Relaxed structures from a DFT study of Al(CH3)3 adsorbed on Al/Rh-terminated RhAl(110) precovered with 3.0 PF3 per nm²

They can include metastable forms and reference structures, such as a clean host or a free molecule. Learned potentials proposed many of the starting structures, and made any amorphous part.

A slab (Al33C3F9H9P3Rh32), relaxed in rev-vdW-DF2 with the first 32 atoms held:
89
Lattice="10.3569 0 0 -3.4523 9.7646 0 0 0 27.5" pbc="T T F"
Rh 0.863 1.221 6
Al 3.452 1.221 6
Rh 6.042 1.221 6
Al 8.631 1.221 6
Al 0 3.662 6
Rh 2.589 3.662 6
Al 5.178 3.662 6
Rh 7.768 3.662 6
Rh -0.863 6.103 6
Al 1.726 6.103 6
Rh 4.315 6.103 6
Al 6.905 6.103 6
Al -1.726 8.544 6
Rh 0.863 8.544 6
Al 3.452 8.544 6
Rh 6.042 8.544 6
Al 0 0 8.114
Rh 2.589 0 8.114
Al 5.178 0 8.114
Rh 7.768 0 8.114
Rh -0.863 2.441 8.114
Al 1.726 2.441 8.114
Rh 4.315 2.441 8.114
Al 6.905 2.441 8.114
Al -1.726 4.882 8.114
Rh 0.863 4.882 8.114
Al 3.452 4.882 8.114
Rh 6.042 4.882 8.114
Rh -2.589 7.324 8.114
Al 0 7.324 8.114
Rh 2.589 7.324 8.114
Al 5.179 7.324 8.114
Rh 0.854 1.22 10.167
Al 3.444 1.209 10.241
Rh 6.027 1.225 10.235
Al -0.005 3.654 10.236
Rh 2.588 3.663 10.245
Al 5.18 3.675 10.238
Rh 7.77 3.654 10.165
Rh -0.861 6.102 10.245
Al 1.728 6.107 10.24
Rh 4.311 6.111 10.168
Al 6.896 6.093 10.239
Rh 0.871 8.543 10.169
Rh 6.051 8.532 10.238
Al -1.715 8.552 10.24
Al 8.625 1.212 10.254
Al 3.464 8.561 10.258
Rh -0.86 2.449 12.239
Rh 6.037 4.884 12.24
Rh -0.863 9.76 12.244
Al 1.723 2.393 12.346
Al 6.916 2.457 12.347
Al 8.588 4.862 12.34
Rh 2.621 7.37 12.268
Al 0.01 0.018 12.357
Al 3.454 4.958 12.364
Al 5.171 7.314 12.411
Al 0.067 7.351 12.366
Al 1.714 9.761 12.412
Rh 7.802 0.056 12.471
Rh 4.318 2.464 12.454
Rh 0.847 4.86 12.454
Rh -2.578 7.33 12.456
C 8.233 0.613 14.571
H 8.642 1.636 14.629
P 4.412 2.739 14.608
P 0.661 4.548 14.598
P -2.339 7.407 14.612
Al 3.246 8.323 14.566
H 5.522 9.721 15.036
H 7.331 0.658 15.205
F 4.004 4.141 15.238
H 5.129 6.548 15.246
F -0.873 7.395 15.231
H 0.851 9.415 15.154
F 1.181 3.197 15.26
F -0.767 4.52 15.295
F 5.794 2.597 15.378
F 7.433 6.275 15.541
F -2.862 8.648 15.451
F 3.549 1.857 15.588
F 1.354 5.531 15.621
C 4.422 7.236 15.727
C 1.74 9.017 15.659
H 1.402 8.125 16.214
H 3.732 6.603 16.311
H 4.981 7.855 16.446
H 2.065 9.755 16.409

A slab (Al33C3F9H9P3Rh32), relaxed in rev-vdW-DF2 with the first 32 atoms held:
89
Lattice="10.3569 0 0 -3.4523 9.7646 0 0 0 27.5" pbc="T T F"
Rh 0.863 1.221 6
Al 3.452 1.221 6
Rh 6.042 1.221 6
Al 8.631 1.221 6
Al 0 3.662 6
Rh 2.589 3.662 6
Al 5.178 3.662 6
Rh 7.768 3.662 6
Rh -0.863 6.103 6
Al 1.726 6.103 6
Rh 4.315 6.103 6
Al 6.905 6.103 6
Al -1.726 8.544 6
Rh 0.863 8.544 6
Al 3.452 8.544 6
Rh 6.042 8.544 6
Al 0 0 8.114
Rh 2.589 0 8.114
Al 5.178 0 8.114
Rh 7.768 0 8.114
Rh -0.863 2.441 8.114
Al 1.726 2.441 8.114
Rh 4.315 2.441 8.114
Al 6.905 2.441 8.114
Al -1.726 4.882 8.114
Rh 0.863 4.882 8.114
Al 3.452 4.882 8.114
Rh 6.042 4.882 8.114
Rh -2.589 7.324 8.114
Al 0 7.324 8.114
Rh 2.589 7.324 8.114
Al 5.179 7.324 8.114
Rh 0.855 1.227 10.157
Al 3.459 1.218 10.222
Rh 6.067 1.18 10.207
Al 8.626 1.218 10.239
Al 5.168 3.648 10.221
Al -0.016 3.663 10.232
Rh 2.541 3.696 10.206
Rh 7.728 3.683 10.206
Al 1.732 6.115 10.244
Rh 4.354 6.071 10.209
Rh 0.882 8.541 10.182
Rh 6.054 8.533 10.233
Al -1.708 8.552 10.217
Rh -0.862 6.109 10.253
Al 6.908 6.106 10.267
Al 3.468 8.549 10.267
Rh 2.591 0.002 12.205
Rh -0.858 2.456 12.222
Rh 4.311 2.454 12.205
Al 0.01 0.046 12.302
Al 6.897 2.384 12.305
Rh 2.644 7.367 12.278
Al 1.749 2.405 12.354
Al 3.422 4.912 12.361
Al 8.61 4.879 12.356
Al 5.18 7.307 12.384
Al 0.087 7.358 12.358
Rh 7.827 0.03 12.479
Rh 6.031 4.836 12.475
Rh 0.836 4.867 12.469
Rh -2.556 7.377 12.464
Al 5.117 0.037 12.674
Al 3.155 8.578 14.47
H 4.162 0.645 14.637
C 8.284 0.57 14.593
H 8.802 1.544 14.564
P 5.837 4.364 14.596
P 0.763 4.536 14.619
P -2.339 7.819 14.589
C 1.461 9.691 15.014
F 6.077 2.875 15.13
F -1.922 9.266 15.115
H 5.508 9.639 15.104
H 7.424 0.777 15.254
F 1.625 3.376 15.284
F -0.604 4.167 15.34
F 4.478 4.609 15.38
H 0.871 8.856 15.432
F -1.314 7.015 15.496
F 6.761 7.686 15.549
F 1.2 5.679 15.617
F 6.797 5.037 15.659
H 5.387 0.468 15.851
H 4.46 7.025 16.123
C 3.65 7.761 16.188
H 2.773 7.251 16.611
H 3.962 8.54 16.902

A slab (Al33C3F9H9P3Rh32), relaxed in rev-vdW-DF2 with the first 32 atoms held:
89
Lattice="10.3569 0 0 -3.4523 9.7646 0 0 0 27.5" pbc="T T F"
Rh 0.863 1.221 6
Al 3.452 1.221 6
Rh 6.042 1.221 6
Al 8.631 1.221 6
Al 0 3.662 6
Rh 2.589 3.662 6
Al 5.178 3.662 6
Rh 7.768 3.662 6
Rh -0.863 6.103 6
Al 1.726 6.103 6
Rh 4.315 6.103 6
Al 6.905 6.103 6
Al -1.726 8.544 6
Rh 0.863 8.544 6
Al 3.452 8.544 6
Rh 6.042 8.544 6
Al 0 0 8.114
Rh 2.589 0 8.114
Al 5.178 0 8.114
Rh 7.768 0 8.114
Rh -0.863 2.441 8.114
Al 1.726 2.441 8.114
Rh 4.315 2.441 8.114
Al 6.905 2.441 8.114
Al -1.726 4.882 8.114
Rh 0.863 4.882 8.114
Al 3.452 4.882 8.114
Rh 6.042 4.882 8.114
Rh -2.589 7.324 8.114
Al 0 7.324 8.114
Rh 2.589 7.324 8.114
Al 5.179 7.324 8.114
Rh 0.855 1.227 10.157
Al 3.459 1.218 10.222
Rh 6.067 1.18 10.207
Al 8.626 1.218 10.239
Al 5.168 3.648 10.221
Al -0.016 3.663 10.232
Rh 2.541 3.696 10.206
Rh 7.728 3.683 10.206
Al 1.732 6.115 10.244
Rh 4.354 6.071 10.209
Rh 0.882 8.541 10.183
Rh 6.054 8.533 10.233
Al -1.708 8.552 10.216
Rh -0.862 6.109 10.253
Al 6.909 6.105 10.267
Al 3.468 8.549 10.268
Rh 2.59 0.001 12.205
Rh -0.858 2.456 12.222
Rh 4.31 2.454 12.204
Al 0.01 0.046 12.302
Al 6.898 2.385 12.304
Rh 2.645 7.367 12.279
Al 1.749 2.405 12.353
Al 3.423 4.912 12.361
Al 8.612 4.879 12.356
Al 5.18 7.307 12.384
Al 0.087 7.358 12.357
Rh 7.827 0.03 12.48
Rh 6.032 4.835 12.475
Rh 0.837 4.868 12.469
Rh -2.556 7.376 12.463
Al 5.117 0.037 12.673
Al 3.153 8.578 14.47
H 4.15 0.638 14.632
C 8.282 0.576 14.594
H 8.809 1.545 14.562
P 5.84 4.372 14.598
P 0.772 4.54 14.62
P -2.34 7.816 14.589
C 1.456 9.692 15.009
F 6.031 2.878 15.134
F -1.935 9.266 15.118
H 5.499 9.642 15.109
H 7.42 0.791 15.25
F 1.648 3.389 15.283
F -0.589 4.159 15.346
F 4.498 4.666 15.392
H 0.876 8.853 15.431
F -1.308 7.019 15.494
F 6.762 7.67 15.548
F 6.834 5.014 15.65
F 1.202 5.689 15.614
H 5.381 0.475 15.843
H 4.478 7.069 16.147
C 3.645 7.778 16.196
H 2.777 7.242 16.606
H 3.918 8.569 16.912

A slab (Al33C3F9H9P3Rh32), relaxed in rev-vdW-DF2 with the first 32 atoms held:
89
Lattice="10.3569 0 0 -3.4523 9.7646 0 0 0 27.5" pbc="T T F"
Rh 0.863 1.221 6
Al 3.452 1.221 6
Rh 6.042 1.221 6
Al 8.631 1.221 6
Al 0 3.662 6
Rh 2.589 3.662 6
Al 5.178 3.662 6
Rh 7.768 3.662 6
Rh -0.863 6.103 6
Al 1.726 6.103 6
Rh 4.315 6.103 6
Al 6.905 6.103 6
Al -1.726 8.544 6
Rh 0.863 8.544 6
Al 3.452 8.544 6
Rh 6.042 8.544 6
Al 0 0 8.114
Rh 2.589 0 8.114
Al 5.178 0 8.114
Rh 7.768 0 8.114
Rh -0.863 2.441 8.114
Al 1.726 2.441 8.114
Rh 4.315 2.441 8.114
Al 6.905 2.441 8.114
Al -1.726 4.882 8.114
Rh 0.863 4.882 8.114
Al 3.452 4.882 8.114
Rh 6.042 4.882 8.114
Rh -2.589 7.324 8.114
Al 0 7.324 8.114
Rh 2.589 7.324 8.114
Al 5.179 7.324 8.114
Rh 0.894 1.196 10.207
Al 3.457 1.232 10.236
Rh 6.059 1.195 10.184
Al 8.635 1.225 10.228
Rh 2.543 3.698 10.211
Al 5.16 3.653 10.23
Rh 7.734 3.683 10.207
Rh -0.814 6.072 10.213
Rh 4.351 6.083 10.219
Al 6.915 6.112 10.241
Al -1.728 8.524 10.233
Rh 0.835 8.569 10.22
Rh 6.011 8.552 10.188
Al -0.01 3.648 10.251
Al 1.742 6.125 10.256
Al 3.46 8.554 10.259
Rh 4.298 2.439 12.223
Rh 9.493 2.437 12.248
Rh -2.581 7.309 12.229
Al 6.869 2.417 12.296
Rh 2.651 7.404 12.296
Al 6.901 9.721 12.305
Al 5.186 0.022 12.421
Rh 7.836 0.096 12.436
Al 1.733 2.438 12.354
Al 3.444 4.921 12.361
Al 8.622 4.889 12.361
Al 0.038 7.332 12.37
Al 5.206 7.329 12.429
Rh 6.033 4.842 12.463
Rh 0.869 4.891 12.487
Rh -0.882 9.752 12.46
H 9.081 1.958 14.344
C 8.433 1.042 14.365
P 5.865 4.473 14.599
Al 3.501 8.499 14.562
P -1.166 9.591 14.609
P 0.803 4.806 14.663
H 7.547 1.346 14.929
H 9.013 0.323 14.951
F 6.127 3.013 15.183
F -2.644 9.567 15.206
H 5.888 7.422 15.254
H 5.133 0.508 15.387
F 1.319 3.511 15.42
F 4.483 4.685 15.35
F -0.587 4.923 15.418
F -0.653 8.319 15.402
F 1.585 5.863 15.542
F 2.825 0.94 15.587
F 6.802 5.214 15.629
C 4.933 7.726 15.704
C 2.267 9.437 15.792
H 4.536 6.872 16.273
H 1.57 8.726 16.259
H 5.168 8.512 16.443
H 6.349 0.085 16.6

A slab (Al33C3F9H9P3Rh32), relaxed in rev-vdW-DF2 with the first 32 atoms held:
89
Lattice="10.3569 0 0 -3.4523 9.7646 0 0 0 27.5" pbc="T T F"
Rh 0.863 1.221 6
Al 3.452 1.221 6
Rh 6.042 1.221 6
Al 8.631 1.221 6
Al 0 3.662 6
Rh 2.589 3.662 6
Al 5.178 3.662 6
Rh 7.768 3.662 6
Rh -0.863 6.103 6
Al 1.726 6.103 6
Rh 4.315 6.103 6
Al 6.905 6.103 6
Al -1.726 8.544 6
Rh 0.863 8.544 6
Al 3.452 8.544 6
Rh 6.042 8.544 6
Al 0 0 8.114
Rh 2.589 0 8.114
Al 5.178 0 8.114
Rh 7.768 0 8.114
Rh -0.863 2.441 8.114
Al 1.726 2.441 8.114
Rh 4.315 2.441 8.114
Al 6.905 2.441 8.114
Al -1.726 4.882 8.114
Rh 0.863 4.882 8.114
Al 3.452 4.882 8.114
Rh 6.042 4.882 8.114
Rh -2.589 7.324 8.114
Al 0 7.324 8.114
Rh 2.589 7.324 8.114
Al 5.179 7.324 8.114
Al 3.453 1.222 10.234
Rh 6.042 1.222 10.177
Al 8.623 1.206 10.249
Rh 0.825 1.251 10.211
Rh 7.808 3.628 10.21
Al 0.01 3.677 10.244
Rh 2.591 3.661 10.178
Al 5.18 3.663 10.236
Rh -0.905 6.131 10.211
Al 1.715 6.089 10.245
Rh 4.269 6.131 10.212
Al 6.891 6.085 10.247
Rh 0.905 8.517 10.21
Rh 6.081 8.515 10.213
Al -1.715 8.562 10.241
Al 3.465 8.558 10.245
Rh 2.596 0.007 12.229
Rh 4.322 2.446 12.249
Rh 0.861 4.886 12.241
Rh 6.036 4.874 12.231
Rh 4.319 9.763 12.247
Al 0.011 0 12.364
Al 5.179 0.042 12.392
Al 6.867 2.44 12.423
Al 1.771 2.451 12.407
Al 3.467 4.839 12.421
Al 8.617 4.868 12.362
Al -0.011 7.334 12.354
Al 5.167 7.309 12.368
Rh -0.852 2.439 12.464
Rh -2.59 7.325 12.473
Rh 2.579 7.322 12.469
P 9.493 2.423 14.642
P 2.482 7.262 14.634
P 7.714 7.263 14.652
H 3.407 0.5 15.126
H 4.429 1.962 15.218
F 9.732 1.063 15.421
F 8.2 2.879 15.428
F 0.18 3.294 15.449
F -2.065 6.005 15.422
F 1.12 6.894 15.359
F 6.325 7.34 15.411
F 3.415 6.307 15.479
F -1.9 8.369 15.499
F 2.77 8.591 15.485
C 3.833 1.251 15.816
H 2.974 1.812 16.229
Al 4.874 0.398 17.267
H 7.416 0.724 17.386
H -0.131 8.105 17.644
H 6.625 2.281 17.663
C 6.556 1.205 17.882
C 0.671 8.609 18.203
H 1.445 7.859 18.435
H 6.704 1.068 18.965
H 0.245 8.919 19.172

A slab (Al32F9P3Rh32), relaxed in rev-vdW-DF2 with the first 32 atoms held:
76
Lattice="10.3569 0 0 -3.4523 9.7646 0 0 0 27.5" pbc="T T F"
Rh 0.863 1.221 6
Al 3.452 1.221 6
Rh 6.042 1.221 6
Al 8.631 1.221 6
Al 0 3.662 6
Rh 2.589 3.662 6
Al 5.178 3.662 6
Rh 7.768 3.662 6
Rh -0.863 6.103 6
Al 1.726 6.103 6
Rh 4.315 6.103 6
Al 6.905 6.103 6
Al -1.726 8.544 6
Rh 0.863 8.544 6
Al 3.452 8.544 6
Rh 6.042 8.544 6
Al 0 0 8.114
Rh 2.589 0 8.114
Al 5.178 0 8.114
Rh 7.768 0 8.114
Rh -0.863 2.441 8.114
Al 1.726 2.441 8.114
Rh 4.315 2.441 8.114
Al 6.905 2.441 8.114
Al -1.726 4.882 8.114
Rh 0.863 4.882 8.114
Al 3.452 4.882 8.114
Rh 6.042 4.882 8.114
Rh -2.589 7.324 8.114
Al 0 7.324 8.114
Rh 2.589 7.324 8.114
Al 5.179 7.324 8.114
Rh 0.862 1.217 10.176
Al 3.443 1.211 10.247
Al 8.624 1.212 10.231
Rh 5.994 1.255 10.21
Al -0.008 3.651 10.243
Rh 2.585 3.664 10.243
Al 5.181 3.674 10.247
Rh 7.764 3.659 10.176
Rh -0.859 6.1 10.243
Al 1.735 6.115 10.246
Rh 4.317 6.107 10.18
Al 6.898 6.091 10.247
Rh 0.867 8.547 10.18
Rh 6.09 8.511 10.21
Al -1.715 8.55 10.248
Al 3.459 8.553 10.233
Rh 7.767 -0.001 12.22
Rh 9.489 2.435 12.243
Rh 2.598 7.336 12.248
Rh 6.037 4.881 12.253
Rh -0.863 9.76 12.253
Al 10.322 0.022 12.412
Al 1.702 2.398 12.361
Al 6.938 2.415 12.412
Al 8.598 4.845 12.361
Rh 0.856 4.872 12.448
Al 3.462 4.93 12.369
Al 0.041 7.349 12.369
Al 5.157 7.349 12.426
Al 1.758 9.753 12.426
Rh 4.303 2.456 12.453
Rh -2.571 7.316 12.453
P 4.437 2.489 14.627
P 0.748 4.721 14.618
P -2.586 7.452 14.627
F 5.813 2.169 15.344
F 1.27 3.412 15.348
F -0.659 4.774 15.348
F 7.011 8.643 15.345
F 4.125 3.827 15.416
F -1.221 7.603 15.418
F 3.541 1.519 15.491
F 1.489 5.77 15.532
F 7.154 6.284 15.49
